DFT results

[r2SCAN on r2SCAN+rVV10 geometries] α-cristobalite SiO2(101) with 4.9 single silanols per nm², surface O atom (bonded to H, and to F of the adsorbate; accepting an H bond from O, donating an H bond to O; 1.0 Å above the adsorbate-free surface's top heavy atom) beside reacted F2 (split into F (on Si) and FHO (with OH from the slab, with no bond to the surface)), coverage 0.61 per nm² (remark: other products may be lower): ground-state Bader charge of O = -0.49 e
[HSE06 on r2SCAN+rVV10 geometries] 5-layer stack of WSe2 in AbA BcB CbC AcA CaC stacking, site letters run upward through the stack, cations lowercase and anions uppercase (remark: not checked against measurements): E_v(Γ) vs. top-surface vacuum level = -5.211 eV, share of the VBM partial charge density in layer 1 from the bottom = 6 %, share of the VBM partial charge density in layer 2 from the bottom = 31 %, share of the VBM partial charge density in layer 3 from the bottom = 40 %, share of the VBM partial charge density in layer 4 from the bottom = 20 %, share of the VBM partial charge density in layer 5 from the bottom = 3 %
[r2SCAN ΔSCF on r2SCAN+rVV10 geometries] Mo(110) (clean surface), surface Mo atom (bonded to 10 Mo; level with the surface's top heavy atom; one of 16 alike): Fermi-referenced Mo 3d5/2 XPS binding energy calibrated to a single measured peak = 227.71 eV, XPS chemical shift of Mo 3d5/2 from the substrate component = -0.19 eV, initial-state Mo 3d5/2 chemical shift referenced to the substrate signal = -0.05 eV, relaxation contribution to the Mo 3d5/2 chemical shift with respect to the substrate peak = -0.14 eV
[PBE0-D3(BJ)] gas-phase reaction SbCl2(OtBu) → SbCl2 + OtBu: r(Sb-O), leaving ligand, reactant geometry = 1.913 Å, total Mayer-Wiberg bond order to the leaving ligand = 0.84, relaxed bond stiffness (inverse compliance) of the bond being cleaved = 349 N/m, atoms-in-molecules (AIM) charge on the leaving ligand in the reactant = -0.59 e, D_e (frozen fragment geometries) = 308 kJ/mol
[CCSD(T)//ωB97X-D3(BJ)] gaseous B(OiPr), name: isopropoxoboron (remark: not checked against measurements): vertical ionization energy = 8.99 eV, ionization energy (adiabatic) = 8.64 eV
[RPBE on rescaled rev-vdW-DF2 geometries] subsurface interstitial H in stepped Ir(211), 1.4 × 10¹⁴ H atoms/cm², most stable position down to a depth of 2.15 Å (remark: the same calculation in rev-vdW-DF2 missed its lab check on pure metals): absorption energy of H relative to ½ H2(g) (negative = exothermic) = 0.88 eV, ΔE relative to on-surface H = 1.51 eV
[r²SCAN] β-silicon nitride [P63/m], Al–vacancy defect pair (AlSi–VN), charge state +2, at the N site with 3 Si neighbors at 1.73 Å: net atomic charge from Bader analysis for one N atom 3.7 Å from the center of the defect = -2.32 e, ⟨q_Bader⟩ over 2 N atoms at 3.8 Å from the defect centre = -2.30 e, net atomic charge from Bader analysis for one N atom 4.0 Å from the center of the defect = -2.29 e
[LAK on r2SCAN geometries] amorphous indium gallium zinc oxide with an atomic ratio of In:Ga:Zn = 2:2:1, O atom (bonded to 2 In and 2 Zn; 2.51 Å from the defect) at interstitial H (charge -1; as a hydroxyl; nearest metals Ga at 2.4 Å, In at 2.4 Å, Zn at 2.5 Å, Zn at 2.7 Å and In at 3.1 Å) (remark: such values missed their lab check; a learned potential made the glass; metals trap two of the electrons, and in HSE06 such forms are almost never as stable as charge +1; includes a lasting rearrangement of the glass): ¹⁷O quadrupolar coupling constant C_Q = 3.03 MHz
[ωB97M-V//ωB97X-D3(BJ)] gas-phase dissociation HfCl3(NEtMe) → HfCl2(NEtMe) + Cl (remark: not checked against measurements): BDE(0 K) = 5.35 eV
[PBEsol ΔSCF on r2SCAN+rVV10 geometries] ZnO(0001) (wurtzite, hydroxylated, 5.6 bridging OH/nm²), surface O atom (bonded to H and 2 Zn; accepting an H bond from O; 0.3 Å above the adsorbate-free surface's top heavy atom) beside reacted acetylacetone (enol) (split into C5H7O2 (on Zn) and H (on O)), 0.92 nm⁻² coverage (remark: the slab has an unscreened polarization field; the slab's own field lowers the top's lines by roughly 0.2 eV against the substrate's; other products may be lower): oxygen 1s ionisation energy referred to the adsorbate-free surface's vacuum level after calibration against a single measured line = 534.74 eV, XPS chemical shift of O 1s from the substrate component = 1.22 eV
[rev-vdW-DF2 on r2SCAN+rVV10 geometries] silicon-rich hydrogenated amorphous silicon nitride (SiN:H) with 13% H (modelled as Si52N56H16), reaction Si-Si + HF → Si-F + H-Si of one molecule with one Si-Si bond, at the bond with the lowest transition state found (remark: barely checked against measurements; the glass is a bond-switching model; probably about 0.2 eV too low, to judge by coupled cluster on molecules): barrier height from the molecule's lowest-energy configuration adjacent to the bond = 1.01 eV
[HSE06] wurtzite GaN with Zn on 4.17% of the cation sites and Ge on 4.17% of the cation sites, stress-free, one quasi-random Ga44Zn2Ge2N48 cell (remark: not checked against measurements): longitudinal acoustic velocity along c (open circuit) = 8.12 km s⁻¹